(100)-oriented AlCo₂YC surface (No. 63), thickness t = 5.7 Å
functional: DFT (r2SCAN)
surface energy per unit area: 2.3 J/m2

PbI₂ (lead iodide) (No. 156), isolated sheet, 4 layers thick
functional: hybrid DFT (HSE06)
E_vac − E_CBM: 3.7 eV

Cr₂PbK₂O₈ (No. 166), V_O⁰ (site 2 of 2), supercell size: 26 atoms, reference: pure elements
functional: DFT (r2SCAN)
remark: doubtful
energy of formation: 3.0 eV

Pd₆Ca₈Sr (No. 148)
functional: DFT (r2SCAN)
heat of formation: -0.6 eV atom⁻¹

Sn₂MoNb₅ (No. 115)
functional: DFT (r2SCAN)
calculated band gap: 0.0 eV

NbS₂F₂ (No. 2), isolated sheet, layer number N = 1
functional: SG4
E_vac − E_CBM: 3.5 eV

Sc3Co2Zn3 (P-62m), neutral Zn vacancy, 24-atom cell
functional: DFT (PBEsol)
DOS within ~0.4 eV of EF: 0.762 states/eV per atom

(110)-oriented Zr₂Hf₃CN₄ surface (No. 107), thickness t = 6.8 Å
functional: DFT (PBEsol)
remark: doubtful
DOS within ~0.2 eV of EF: 0.243 states/eV per atom